DFT results

## Sr4CaO5 (I4/m)
r2SCAN shifted to the HSE06 gap results
refractive index extrapolated to infinite wavelength: 1.82
electronic contribution to the dielectric constant: 3.33
refractive index at a wavelength of 589 nm: 1.86
Δn(λ → ∞): 0.001
birefringence at a wavelength of 589 nm: 0.001
V_d: 38